Calculated properties

Crystal	Space group	Case	Theory	Remark	Result
MnNaRb2F6	#139	-	r²SCAN	-	crystallographic density D_x 4.01 g cm⁻³; energy above the convex hull of competing phases -32 meV per atom; cohesion energy 4.15 eV/atom
enargite-type Cu3PS4	-	-	r²SCAN	-	r2SCAN λ_ep at a hole doping of 0.05 h⁺/atom 0.162; r2SCAN ω_ln for hole doping of 0.05 per atom 20.1 meV; superconducting critical temperature T_c at a hole doping of 0.05 per atom (anisotropic theory, r2SCAN) 0.0 K; r2SCAN superconducting transition temperature at a doping of 0.05 holes per atom 0.0 K
MoYC2	#62	-	r²SCAN	-	electrical resistivity due to phonon scattering at 300 K in the direction of highest conductivity (r²SCAN plus any spin-orbit coupling correction) 36.13 uOhm cm
VLi3S4	#215	-	r²SCAN	-	compression modulus 13 GPa
V2CoS4	#12	-	r²SCAN	-	total magnetic moment per atom 0.14 μB/atom
Bi3YSe6	#148	-	DEVSIM, from AMSET on HSE06's bands	with a gap too narrow to bar tunnelling	nFET on-current I_on 90 μA/μm
Sb8Te3	#166	(01-18)-oriented surface	r²SCAN+D4	-	work function Φ 4.24 eV
Al9CaSr4	#166	-	r²SCAN	-	compression modulus 46 GPa
InBr2	#52	-	phonons at Γ and the response to a field (r²SCAN+rVV10)	-	total (electronic + ionic) dielectric constant passed to AMSET 12.8; effective PO phonon energy ħω_PO 12 meV
In3Te2	R-3m	-	r²SCAN	-	r2SCAN resistivity of a square wire of width 8 nm at 300 K 47.5 uOhm cm
TaRuO4	#12	-	r²SCAN	-	compression modulus 226 GPa
Ga4Ni2Er3	#174	-	linear response in PBEsol	-	total EPC strength 0.38
Al2SiTe	#122	-	derived from AMSET without the carriers' screening of phonons (r²SCAN's bands fitted to HSE06's, with spin-orbit coupling), and from the phonons' Boltzmann equation (r²SCAN)	-	dimensionless figure of merit at 600 K, optimized over hole concentration, with the phonon thermal conductivity scaled from 300 K 0.199
CuSiPS	R3m	-	HSE06+D3	-	atomic volume 17.2 Å3/atom
Ti8SrBa7O24	#107	-	HSE	-	theoretical SOC-corrected band gap 3.37 eV; crystallographic density D_x 5.90 g cm⁻³; energy above the convex hull of competing phases 4 meV per atom
InCdAsS	#160	-	strained cells' stresses (r²SCAN+rVV10)	-	longitudinal elastic modulus (AMSET input) 91 GPa
Fe4O5	#63	-	HSE06, on the structure from r²SCAN+U	-	electronic dielectric constant 7.04
Zr4N5	#12	-	r²SCAN	-	hyperbolic window width ΔE 0.33 eV; chroma 17; L* 50; CIELAB red–green component 7; CIE 1976 colour parameter b* -16; lowest plasma energy ħω_p over all polarisations 1.75 eV
Nb4SiC2	Cmcm	-	r²SCAN	-	hyperbolic window width ΔE 0.00 eV; chroma 6; L* 80; CIELAB red–green component 1; CIE 1976 colour parameter b* 6; lowest plasma energy ħω_p over all polarisations 2.78 eV
Co2Nb4N	#227	-	r²SCAN, from the optical spectrum	-	intraband plasma energy ħω_p 1.54 eV
GaCd2CuTe4	#121	-	derived from AMSET without the carriers' screening of phonons (r²SCAN's bands fitted to HSE06's, with spin-orbit coupling), and from the phonons' Boltzmann equation (r²SCAN+rVV10)	-	figure of merit zT at 300 K and optimal hole doping, with κ_l from first principles 0.071
Sc2SiS	#141	-	r²SCAN	-	crystallographic density D_x 3.25 g cm⁻³; cohesion energy 5.36 eV/atom; electronic DOS g(E_F) 0.175 per eV per atom
AlFeRh2	#225	(111)-oriented surface	r²SCAN	-	work function Φ 4.08 eV
V4SrO10	#2	-	r²SCAN+U	-	frequency of the lowest-lying optical mode 76 cm⁻¹
AlBiSeCl4	#82	-	HSE	-	theoretical direct gap E_g^dir 3.43 eV
Sc3IrSi3	Pnma	(101) surface	r²SCAN	-	work function Φ 3.62 eV
MnCaO2Cl	#12	-	r²SCAN	-	compression modulus 72 GPa
BeCd3Te4	#215	-	r²SCAN0	-	electronic dielectric constant 6.65; lowest optical phonon frequency ω_opt(Γ) 41 cm⁻¹; highest zone-centre phonon wavenumber with the longitudinal-optical (LO) correction 410 cm⁻¹
Ga2Zn2O5	#160	-	r²SCAN	-	formation enthalpy -1.84 eV/atom
Sc2CoCuSn2	Pmc21	(011) surface	r²SCAN+rVV10	-	specific surface energy 1.33 J/m2
Mo3VFeMgO14	#1	-	r²SCAN+U	-	lowest optical phonon frequency ω_opt(Γ) 61 cm⁻¹
Ga4HgAs4Se	#160	-	HSE06+D3	-	theoretical direct gap E_g^dir 1.14 eV; theoretical SOC-corrected band gap 1.02 eV; crystallographic density D_x 6.18 g cm⁻³; energy above the convex hull of competing phases 16 meV per atom